formula; system; functional; remark; Bader charge of Mo (ground state) [e]; Bader charge of Mo (with the core hole, counting its charge) [e]
Mo(110) surface with a 1/2 ML (2×1) oxygen overlayer in threefold sites; "surface Mo atom (bonded to O and 10 Mo, and to O of the adsorbate; 1.1 Å below the adsorbate-free surface's top heavy atom) beside reacted HCOOH (split into CHO2 (on Mo) and H (on O)), adsorbed at a surface density of 0.89 × 10¹⁴ per cm²"; r²SCAN on r²SCAN+rVV10 geometries; other products may be lower; 0.59; 0.15